Computed values

Q: What does r2SCAN+rVV10 give for Sr3Ir in P-31m?
A: The density is 4.47 g/cm³, the energy above competing phases is 103 meV/atom, the cohesive energy is 3.43 eV/atom and the states at Fermi level is 0.51 per eV per atom.

Q: What does HSE06 give for Ag3PSe4 in Pmn21?
A: The volume is 25 Å³/atom.

Task: estimate the r2SCAN result for Ca2Fe7O11 in C2/m.
Answer: volume 10 Å³/atom

Task: estimate the r2SCAN result for the A15 Ta3Sb (221) surface.
Answer: work function 3.9 eV

Q: What does r2SCAN give for the Hf4C3 (001) surface in C2/m (remark: on (001), with the saddle 1.03 eV below the gas)?
A: The barrier to splitting gaseous H2O in r2SCAN is 0.00 eV.

Q: What does r2SCAN give for Sc31TiAg32 in Im-3m?
A: The bulk modulus is 89 GPa.

Q: What does r2SCAN give for Si at infinite dilution in FeCo3B4 in Pm?
A: The heat of solution of Si is 1.00 eV, the heat of solution of Si at saturation is 1.52 eV and the change of volume by one atom of Si is 7.3 Å³.

Task: estimate the r2SCAN result for SnIrO4 in P21/c.
Answer: formation energy -1.4 eV/atom

Task: estimate the r2SCAN result for Ag2HgSiS4 in I-42m.
Answer: density 5.30 g/cm³, energy above competing phases 10 meV/atom and cohesive energy 3.25 eV/atom

Task: estimate the r2SCAN result for Ti4O in R-3.
Answer: density 4.80 g/cm³, energy above competing phases 7 meV/atom, cohesive energy 5.54 eV/atom and states at Fermi level 0.38 per eV per atom

Q: What does r2SCAN give for Hf2TaMn3 in P-3m1?
A: The volume is 15 Å³/atom.

Q: What does r2SCANh give for Cu16HgZn7Ge8S32 in P-42m?
A: The volume is 19 Å³/atom.